Computed values

When tetragonal MgP$_2$O$_6$ [#96] is calculated with r2SCAN+rVV10, the enthalpy of formation is -2.53 eV atom⁻¹.